Computed values

At the DFT-r2SCAN level, a neutral O vacancy (site 3 of 4) in CdZn3O4 [P21] (32-atom cell) shows an avg. 1NN radial relaxation around the defect (+ outward, − inward) of -0.140 Å and a max. displacement of host atoms of 0.538 Å. According to DFT-r2SCAN, Cd substituting for Ag in Ca3Ag2Al7 [R-3m] (1 in 8) has a cell parameter a of 5.608 Å, a unit cell dimension c of 26.80 Å, an average of the 6 shortest interatomic distances from the doping site of 2.789 Å and a change in average atomic volume of 0.503 %. At the EV93 level, the Fe-Pd-Pt-Ni compound Fe4PdPtNi10 [#10] shows a net magnetization of 1.22 μB per atom. At the DFT-r2SCAN level, the (100) face of Mn-Au-Zn compound MnAuZn2 [#119] (4.0-Å-thick slab) shows a net magnetization of 1.12 μB per atom. According to DFT-r2SCAN, a neutral Te vacancy (next to 2 Nb and 1 Re) in NbReS2Te2 [Imm2] (36-atom cell) has an avg. 1NN radial relaxation around the defect (+ outward, − inward) of 0.109 Å and a max. displacement of host atoms of 0.161 Å. At the MACE-MPA-0 (machine-learned potential) level, C2Hf3S2Sc [#156] shows a frequency of the lowest Γ-point optical mode (negative values denote imaginary frequencies) of 64.12 cm⁻¹. According to DFT-PBEsol, S at the O position (next to 2 Al and 2 Mg) in CaTi2O4-type Al2MgO4 (1 in every 40 substituted) has a substitution energy of 5.80 eV. According to DFT-PBEsol, N at the C position in titanium platinum carbide Ti3PtC2 [#194] (1 in every 16 substituted) has a substitution energy of -2.18 eV. At the DFT-PBEsol level, the Ba-Sr-La compound BaSr4La [#38] shows a DOS near EF (about ±0.4 eV) of 1.690 states/eV per atom. According to DFT (LDA), the gold bismuth antimonide Au3Bi5Sb [#157] has a DOS near EF (about ±0.4 eV) of 0.497 states/eV per atom. At the BEEF-vdW level, the Fe-Co-Ni compound FeCoNi3 [#63] (remark: doubtful: it includes the strain energy of another functional's geometry) shows an E_f of -0.03 eV/atom. According to MACE-MPA-0 (machine-learned potential), S2Sc3Se2 [#2] has a mean atomic volume of 21.3 Å³ per atom. At the DFT-PBEsol level, the (100) face of Sr-La-Sn compound SrLa2Sn2 [#127] (4.5-Å-thick slab) shows a DOS near EF (about ±0.2 eV) of 1.322 states/eV per atom. According to DFT-PBEsol, Mg at the In position (site 2 of 2) in indium bismuth telluride In3BiTe4 [#59] (1 in every 12 substituted) has a DOS near EF (about ±0.4 eV) of 0.426 states/eV per atom. At the DFT-PBEsol level, the palladium arsenide Pd3As [#1] shows a DOS near EF (about ±0.4 eV) of 0.426 states/eV per atom. According to PET-OMAD-S (machine-learned potential), Li at the Pd position in Sr-Pd compound Sr2Pd [#139] (1 in every 9 substituted) has a substitution energy of 1.24 eV. According to DFT-r2SCAN, Au at the Cd position (site 4 of 4) in Cd4Hg2S3Se3 [#25] (1 in every 8 substituted) has a cell parameter a of 4.255 Å, a lattice constant b of 4.271 Å, an average of the 4 shortest interatomic distances from the doping site of 2.479 Å and a change in average atomic volume of -1.149 %. At the GAM level, the (100) face of Co-Pt-Pd compound Co2PtPd [#129] (4.0-Å-thick slab) shows a DOS near EF (about ±0.2 eV) of 1.292 states/eV per atom, a spin polarization near the Fermi level of -74.39 % and a highest spin magnetic moment among all atomic sites of 2.186 μB. At the DFT-r2SCAN level, the hafnium niobium germanide Hf2NbGe [#123] shows a cell parameter a of 3.507 Å, a unit cell dimension c of 6.126 Å, a density of 11.51 g/cc, an avg. NN distance rNN of 2.904 Å and a shortest interatomic distance of 2.893 Å. According to r²SCAN+rVV10, vanadium at the Cr position in chromium fluoride CrF5 [#57] (1 in every 4 substituted) has a total magnetization of the cell of 3 μB and a highest spin magnetic moment among all atomic sites of 0.879 μB. According to BEEF-vdW, the (110) face of magnesium ruthenium rhodium silicide MgRuRhSi [#216] (8.4-Å-thick slab) has an electron work function of 4.48 eV. According to HISS, Se at the Te position (site 4 of 4) in tantalum vanadium telluride TaV3Te8 [#187] (1 in every 24 substituted) (remark: doubtful: the cells may be in different spin or electronic states, so their differences needn't come from the stated change) has a total magnetization of the cell of 12.25 μB and a highest spin magnetic moment among all atomic sites of 1.969 μB. At the DFT-HSE06 level, CuGePS [R3m] shows a calculated VBM–CBM gap of 0.64 eV. At the DFT-r2SCAN level, the (100) face of Fe-Pt-Ga compound FePt3Ga [#15] (6.5-Å-thick slab) shows an electron work function of 4.95 eV.